OSeV (P3m1) | r2SCAN+rVV10 | E$_{exf}$ per unit area: 21.6 meV/Å^2 | E$_{exfol}$/atom: 61 meV per atom | exfoliation energy from a more stable stacking: 22.6 meV/Å^2 | single-layer electronic density of states at the Fermi energy: 0.71 per eV per atom | work function difference ΔΦ between the two faces of the monolayer: 0.17 eV
Br$_{8}$Ge$_{2}$InTl (P$\bar{1}$) | r2SCAN+rVV10 | E$_{exf}$ per unit area: 14.5 meV/Å^2 | E$_{exfol}$/atom: 61 meV per atom | monolayer ionization energy: 6.78 eV
SbSe$_{2}$ (R$\bar{3}$m) | r2SCAN+rVV10 | E$_{exf}$ per unit area: 20.1 meV/Å^2 | E$_{exfol}$/atom: 86 meV per atom | single-layer electronic density of states at the Fermi energy: 0.80 per eV per atom | monolayer work function: 5.40 eV | out-of-plane distance between a layer's outermost nuclei: 3.31 Å
MnTaTe$_{5}$ (manganese tantalum telluride) (Cmcm) | r2SCAN+rVV10 | E$_{exf}$ per unit area: 21.2 meV/Å^2 | E$_{exfol}$/atom: 87 meV per atom | single-layer electronic density of states at the Fermi energy: 0.15 per eV per atom | monolayer work function: 4.85 eV | out-of-plane distance between a layer's outermost nuclei: 4.40 Å
C8H4MnO4 (P2/c) | r2SCAN+rVV10 | E$_{exf}$ per unit area: 10.0 meV/Å^2 | E$_{exfol}$/atom: 8 meV per atom | monolayer ionization energy: 3.90 eV | monolayer EA: 1.97 eV | out-of-plane distance between a layer's outermost nuclei: 13.11 Å
Y$_{3}$C$_{2}$ (yttrium carbide) (P$\bar{3}$m1) | r2SCAN+rVV10 | E$_{exf}$ per unit area: 88.7 meV/Å^2 | E$_{exfol}$/atom: 202 meV per atom | single-layer electronic density of states at the Fermi energy: 0.56 per eV per atom | monolayer work function: 3.81 eV | out-of-plane distance between a layer's outermost nuclei: 5.43 Å
F$_{2}$Np$_{3}$O$_{8}$ (P$\bar{1}$) | r2SCAN+rVV10 | E$_{exf}$ per unit area: 16.3 meV/Å^2 | E$_{exfol}$/atom: 45 meV per atom | monolayer ionization energy: 7.72 eV
C$_{3}$H$_{6}$CdO$_{6}$ (C2/c) | r2SCAN+rVV10 | E$_{exf}$ per unit area: 18.3 meV/Å^2 | E$_{exfol}$/atom: 31 meV per atom | interlayer binding energy without relaxation of the isolated layer: 33.6 meV/Å^2 | monolayer ionization energy: 6.59 eV | monolayer EA: 1.76 eV
MnAlCl6 (C2) | r2SCAN+U+rVV10 | E$_{exf}$ per unit area: 12.1 meV/Å^2 | E$_{exfol}$/atom: 47 meV per atom | monolayer ionization energy: 7.38 eV | monolayer EA: 6.80 eV
BaFSbSe$_{2}$ (P$\bar{1}$) | r2SCAN+rVV10 | E$_{exf}$ per unit area: 20.8 meV/Å^2 | E$_{exfol}$/atom: 41 meV per atom | monolayer ionization energy: 5.76 eV
Ni$_{3}$RhSe$_{8}$ (nickel rhodium selenide) (P$\bar{3}$m1) | r2SCAN+rVV10 | E$_{exf}$ per unit area: 35.4 meV/Å^2 | E$_{exfol}$/atom: 131 meV per atom | single-layer electronic density of states at the Fermi energy: 0.27 per eV per atom | monolayer work function: 5.52 eV | out-of-plane distance between a layer's outermost nuclei: 2.65 Å
ordered WTe$_{0.5}$Se$_{1.5}$ (Pm) | r2SCAN+rVV10 | E$_{exf}$ per unit area: 19.6 meV/Å^2 | E$_{exfol}$/atom: 66 meV per atom | exfoliation energy from a more stable stacking: 20.1 meV/Å^2
Ca$_{2}$N (calcium nitride) (P$\bar{3}$m1) | r2SCAN+rVV10 | E$_{exf}$ per unit area: 76.2 meV/Å^2 | E$_{exfol}$/atom: 282 meV per atom | exfoliation energy from a more stable stacking: 77.1 meV/Å^2 | single-layer electronic density of states at the Fermi energy: 0.49 per eV per atom | monolayer work function: 3.77 eV
Cl$_{3}$I$_{4}$Sb$_{3}$Te (P3m1) | r2SCAN+rVV10 | E$_{exf}$ per unit area: 10.9 meV/Å^2 | E$_{exfol}$/atom: 60 meV per atom | work function difference ΔΦ between the two faces of the monolayer: 0.54 eV | out-of-plane distance between a layer's outermost nuclei: 3.88 Å
MnTiSe$_{3}$ (manganese titanium selenide) (P2$_{1}$/m) | r2SCAN+rVV10 | E$_{exf}$ per unit area: 20.9 meV/Å^2 | E$_{exfol}$/atom: 49 meV per atom | monolayer ionization energy: 5.69 eV | monolayer EA: 5.18 eV
C$_{6}$H$_{12}$CaO$_{12}$Zn (C2/c) | r2SCAN+rVV10 | E$_{exf}$ per unit area: 20.2 meV/Å^2 | E$_{exfol}$/atom: 31 meV per atom | interlayer binding energy without relaxation of the isolated layer: 36.3 meV/Å^2 | monolayer ionization energy: 6.68 eV